Computed values

Within HSE06+D3(BJ), an interstitial H defect in the near-interface region of an amorphous SiO2/monolayer MoS2 stack (0.4 Å into the monolayer MoS2 from interface 2, bonded to 1 O at charge +1, bonded to 1 S at charge -1) (remark: one site in one model; a metastable level; this method missed its lab check; includes rebonding) is found to have an ε_vert(0 → -1) − E_VBM(monolayer MoS2) of 2.16 eV, an energy gained by relaxing the defect in charge state -1 from the geometry of charge state 0 of 0.36 eV, an ε_vert(-1 → 0) − E_VBM(monolayer MoS2) of 1.55 eV, an energy gained by relaxing the defect in charge state 0 from the geometry of charge state -1 of 0.26 eV and a configuration-coordinate difference ΔQ between the 0 and -1 charge states of 6.6 amu^½ Å.
Within DFT-HSE06, P on Si's site next to a vacancy of Si in zinc-blende SiGe (space group F-43m) (an ordered alloy, net spin 1 μB at charge -2 and 0 μB at charge -3) (remark: the same atoms are lower as another defect; such values missed their lab check) is found to have a FWHM at 0 K of the luminescence from hole capture by a centre of charge -3 of 0.08 eV.
scandium-doped HfO2, antipolar orthorhombic phase (Pbca), 6.25% of cation sites doped, 1.56% of oxygen sites vacant as compensation (clamped to the polar phase's (111) plane at +2% biaxial strain, in its own lowest orientation, one quasi-random Hf30Sc2O63 cell) was studied in HSE06 on r2SCAN+rVV10 geometries (remark: not checked against measurements), where its ΔE relative to the polar Pca2_1 film equals 3.5 meV per formula unit.
Within PBEsol ΔSCF on r2SCAN+rVV10 geometries, a C atom (bonded to 3 H and Si; one of 3 alike) of intact adsorbed SiMe3(NMe2) on pristine (010) facet of β-phase Ga2O3 (coverage 0.73 per nm²) (remark: its lab check passed, but had no case like this; the surface is metastable, as it has a lower form) is found to have a C 1s BE (vs. E_vac of the adsorbate-free surface, one-point calibration to experiment) of 290.10 eV.